{"compound": "wurtzite BeO", "space_group": "P63mc", "system": "F on O's site, net spin 1 μB at charge -2 and 0 μB at charge -3, in a metastable form at charge -2", "method": "HSE06", "remark": "it has rearranged away from the named sites; one charge is never the lowest (negative U); one vibration describes it poorly; such barriers missed their lab check, and real ones can be far lower", "classical electron trapping barrier from configuration-coordinate potential energy curves, defect charge -2 before capture [eV]": 0.16, "Marcus activation energy for electron capture by the defect in charge state -2 [eV]": 0.08}
{"compound": "cubic Dy2O3", "system": "Be_Dy defect, on the 8a site with 6 O neighbours at a mean 2.28 Å", "method": "r2SCAN", "number of unpaired non-4f electrons (q = +3)": 0.0, "number of unpaired non-4f electrons (q = +2)": 1, "number of unpaired non-4f electrons (q = +1)": 0.0, "number of unpaired non-4f electrons (q = 0)": 1, "number of unpaired non-4f electrons (q = -1)": 0.0}
{"compound": "amorphous In-Zn mixed oxide with a molar In-to-Zn ratio of 2:1", "system": "O atom (bonded to 4 In; to 3 In without the defect; 3.67 Å from the defect) at an O vacancy holding one H (charge -1; as H on metal; the missing O was bonded to 2 In and 2 Zn; nearest metals Zn at 2.1 Å, Zn at 2.2 Å, In at 2.5 Å, In at 2.5 Å and In at 3.2 Å)", "method": "r2SCAN", "remark": "such values missed their lab check; a learned potential made the glass; the structure isn't a minimum in HSE06; it may ionize in a larger cell; metals trap two of the electrons, and in HSE06 such forms are almost never as stable as charge +1; includes a lasting rearrangement of the glass", "oxygen-17 quadrupolar coupling C_Q [MHz]": 2.83, "quadrupole asymmetry parameter η": 0.82}
{"compound": "amorphous 1:3:2 indium-gallium-zinc oxide", "system": "O atom (bonded to 1 In, 1 Ga and 2 Zn; 2.36 Å from the defect) at an O vacancy holding one H (charge -1; as H on metal; the missing O was bonded to 2 Ga and 1 Zn; nearest metals Ga at 1.6 Å, Zn at 1.7 Å, Ga at 1.9 Å, Ga at 2.9 Å and Zn at 3.4 Å)", "method": "LAK on r2SCAN geometries", "remark": "such values missed their lab check; a learned potential made the glass; it may ionize in a larger cell; metals trap two of the electrons, and in HSE06 such forms are almost never as stable as charge +1", "oxygen-17 quadrupolar coupling C_Q [MHz]": -2.70}
{"compound": "As2Se3 (amorphous)", "system": "reaction Se-Se + HCl → Se-Cl + H-Se of one molecule with one Se-Se bond, at one 2.35 Å bond picked as typical, with the attacked Se bonded to 1 Se and 1 As, and the leaving Se to 1 Se and 1 As at an angle of 103° to the bond", "method": "r2SCAN on r2SCAN+rVV10 geometries", "remark": "not checked against measurements; a learned potential made the glass", "ΔE(free molecule + empty glass → pre-reaction complex) [eV]": 0.11}
{"compound": "hydroxylated monoclinic HfO2(-111) surface (2.3 terminal OH/nm², 2.3 bridging OH/nm²)", "system": "C atom (bonded to 2 H, N and C; one of 8 alike) of intact adsorbed Hf(NEt2)4, coverage 0.57 per nm²", "method": "r2SCAN ΔSCF on r2SCAN+rVV10 geometries", "remark": "its lab check passed, but had no case like this; at best metastable, as a reacted form is lower", "C 1s core-level binding energy (CLBE, from the surface's pre-adsorption vacuum level, aligned to one measured peak) [eV]": 290.21}
{"compound": "clean Ru(0001) surface", "system": "C atom (bonded to 3 H and C; one of 6 alike) of intact adsorbed SiH2(NHtBu)2, coverage 0.63 per nm²", "method": "RPBE ΔSCF on r2SCAN+rVV10 geometries", "remark": "its lab check passed, but had no case like this; at best metastable, as a reacted form is lower", "C 1s core-level binding energy relative to E_F (calibrated against one experimental peak) [eV]": 284.77}
{"compound": "inward B diffusion at the δ-Ni2Si(100) surface with Ni termination", "system": "axes b < a < c, 1.9 B atoms/nm², from its most stable site on the surface to that up to 2.15 Å deep", "method": "RPBE + harmonic transition-state theory on rescaled rev-vdW-DF2 geometries and vibrations", "remark": "not checked against measurements", "log₁₀[k(200 °C)/s⁻¹]": 5.7, "log₁₀[k(300 °C)/s⁻¹]": 6.9, "log₁₀[k(400 °C)/s⁻¹]": 7.7}
{"compound": "SiCl4 on CoSi2(111) with Si termination and an Cl precoverage of 9.0 per nm²", "system": "1.12 nm² cell", "method": "rev-vdW-DF2", "remark": "the surface itself rearranges; may include a further rebuilding of the surface", "length of the Cl–Si bond in the adsorbed state [Å]": 2.04}
{"compound": "w-AlN", "system": "Zr_Al-Ti_Al associate, charge 0, spin 1, about Cs symmetry, nucleus: N with 3 Al at 1.88 to 1.92 Å, 1 Ti at 2.04 Å and 1 Zr at 2.70 Å, 2.04 Å from the atom with the most spin", "method": "r2SCAN on HSE06 geometries", "remark": "the ground state is unsure", "quadrupolar coupling constant C_Q for nitrogen-14 [MHz]": -0.82, "∫(ρ↑ − ρ↓) dV over the atom's Voronoi cell [electrons]": 0.057}
{"compound": "SiH4* + F* → SiH3* + HF* on Si-terminated NbSi2(10-12) with a F precoverage of 16.3 per nm²", "system": "1.53 nm² cell", "method": "RPBE//rev-vdW-DF2", "remark": "the surface itself rearranges; it may split as it lands; the layer rearranges into a higher form than its reference, and a lower one may exist; the layer has a lower arrangement that the search missed; may include a further rebuilding of the surface; only an estimate, as no saddle converged", "E_TS − E_IS, with the reactants adsorbed separately as the initial state [eV]": 2.69}
{"compound": "HfN", "space_group": "Fm-3m", "system": "free-standing [100] nanowire (d = 0.44 nm), 6 atoms per repeat, as Hf3N3, 300 K, current along the wire", "method": "PBEsol on rescaled r2SCAN geometries", "remark": "not checked against measurements; run without spin, though it may be magnetic", "G_ball (ΔE_F = -0.2 eV) [G₀]": 1.00, "G_ball (ΔE_F = -0.1 eV) [G₀]": 1.01, "G_ball (ΔE_F = +0.1 eV) [G₀]": 1.96, "G_ball (ΔE_F = +0.2 eV) [G₀]": 1.99}